DFT results

amorphous In-Ga-Zn oxide (In:Ga:Zn = 1:1:2), Zn atom (bonded to 4 O; 2.78 Å from the defect) at an O vacancy with one H 2.2 Å away (charge -1; as H on metal; the missing O was bonded to 2 Ga and 1 Zn; the metals nearest to the vacant site are Ga at 1.6 Å, Zn at 1.7 Å, Ga at 2.7 Å, Zn at 3.1 Å and Zn at 3.2 Å)
functional: r²SCAN
remark: such values missed their lab check; a learned potential made the glass; metals trap two of the electrons, and in HSE06 such forms are almost never as stable as charge +1; includes a lasting rearrangement of the glass
⁶⁷Zn quadrupolar coupling constant C_Q: 10.8 MHz
EFG tensor asymmetry: 0.59

Sn_2 on Si(100)-(2×1) fully terminated by H at one H per dimer atom, lowest form found, unreacted with the surface
functional: rev-vdW-DF2
remark: the same calculation in r2SCAN+rVV10 missed its lab check; the intact adatom is only metastable; rests on an intact structure that is metastable against reacting with the surface; the flat form isn't level
energy per atom to break the cluster up completely into isolated adatoms on the surface: 0.82 eV
E_(N−1) + E_1 − E_N (adsorbed clusters and isolated adatom): 1.64 eV

h-boron nitride, O–Si defect pair (O_{N}–Si_{B}), at the measured lattice, charge +1, spin 1/2, about Cs symmetry, nucleus: N with 3 B at 1.45 to 1.46 Å, 2.91 Å from the atom with the most spin
functional: HSE
smallest-magnitude principal value of the ¹⁴N hyperfine tensor: 11.8 MHz
principal component of A(¹⁴N) with the second-largest magnitude: 11.9 MHz
¹⁴N hyperfine A-tensor eigenvalue with the largest absolute value: 27.3 MHz
core contribution to A_iso(¹⁴N): -4.72 MHz

adsorbed HCOO on Me-amd-precovered (2.4 nm⁻²) Ru(10-15), 1.69 nm² cell, Me-amd: N,N'-dimethylacetamidinate
functional: optB88-vdW//rev-vdW-DF2
remark: the same calculation in rev-vdW-DF2 missed its lab check on clean surfaces; the clean surface's cell may differ in width
coverage-induced change in adsorption energy from the clean surface (positive if weaker): 0.45 eV

wurtzite ZnO in P63mc, Ag on Zn's site next to a vacancy of Zn, charge 0, spin 1/2, about Cs symmetry, nucleus: Zn with 4 O at 1.94 to 2.01 Å, 2.01 Å from the atom with the most spin, mean of 2 alike
functional: r2SCAN on HSE06 geometries
quadrupole coupling constant of ⁶⁷Zn: 16.2 MHz
atomic spin population (Voronoi partitioning): 0.008 electrons

reactant-side complex (gas-phase protolysis, GeCl3OH + H2O → GeCl2(OH)2 + HCl), singlet
functional: PW6B95-D3(BJ)//ωB97X-D3(BJ)
remark: not checked against measurements
ΔH_298 with respect to the isolated reactants: -27.8 kJ/mol

a Si dangling bond (backed by two Si and one O) near the interface of Al2O3 on Si(001), 0.6 Å into the Si from interface 1, the upper (001) face of Si against Al2O3, total charge 0, reaction: Si-H + NH3 → Si-NH2 + H2
functional: RPBE + transition-state theory with a kT/h prefactor
remark: one path at one site in one model; the bonds that change differ from those named; the products have a lower arrangement; not checked against measurements
log10 k_−1 (k_−1 in s⁻¹, reverse step, ZPE-corrected) at 125 °C: 6.4
log10 k_−1 (k_−1 in s⁻¹, reverse step, ZPE-corrected) at 400 °C: 9.3

In-site-doped InAs (F-43m) with 5.6×10²⁰ Hg atoms per cm³ (3.12% of that sublattice), periodic array of neutral dopants, at the undoped r2SCAN+rVV10 lattice, no spin-orbit coupling
functional: HSE06 on r2SCAN geometries
remark: this method missed its lab check
computed band gap change of the undoped host at the same hole concentration in a jellium background: -0.008 eV
optical gap widening in a charged cell of the undoped host with as many holes and a uniform negative background: 0.382 eV
optical effective mass of the undoped host with the same number of holes in a jellium background: 0.449 m₀
unscreened plasma energy of the undoped host at the same hole concentration with a jellium background: 1.31 eV

the transition state of the gas-phase ligand exchange Ni(CH2CHCH2)Cp + SiH(CH3)3 → NiHCp + Si(CH2CHCH2)(CH3)3, triplet path
functional: ωB97X-D3(BJ)
forming Si–C bond length: 2.12 angstrom
MBO of the forming Si–C bond: 0.66

gas-phase dissociative ionization e⁻ + Ti(NMe2)3(O2CH) → Ti(NMe2)3 + O2CH⁺ (rearranged) + 2 e⁻
functional: B2GP-PLYP-D3(BJ)//ωB97X-D3(BJ)
remark: not checked against measurements
thermodynamic threshold (T = 0 K): 12.78 eV

amorphous Ga-Zn mixed oxide with a molar Ga-to-Zn ratio of 1:1, O atom (bonded to 1 Ga and 2 Zn; 3.88 Å from the defect) at interstitial H (charge -1; as a hydroxyl; nearest metals Zn at 2.2 Å, Zn at 2.5 Å, Ga at 2.7 Å, Ga at 2.8 Å and Ga at 3.0 Å)
functional: r²SCAN
remark: not checked against measurements; a learned potential made the glass; metals trap two of the electrons; without the cell's charged background, about 0.2 eV higher per unit of positive charge; with the core hole its sign may differ
initial-state oxygen 1s core-electron binding energy minus its mean value in the film without defects: -0.08 eV
ΔE_B(O 1s, initial state) with respect to the same site in the defect-free cell: 0.07 eV

α-quartz silicon dioxide in No. 154, Ge–H defect pair (Ge_{Si}–H_{i}), in its lowest form at each charge
functional: HSE
remark: not checked against measurements
minimum principal component of the elastic dipole tensor, charge state -1, Fermi level at the valence band maximum (positive for expansion): 2.8 eV
second-largest principal value of the elastic dipole tensor P_ij at q = -1 with the Fermi level at the valence band edge (positive sign for expansion): 6.9 eV
P_1 in the -1 charge state for E_F = E_v (elastic dipole principal values ordered P_1 ≥ P_2 ≥ P_3, positive for dilatation of the crystal): 12.2 eV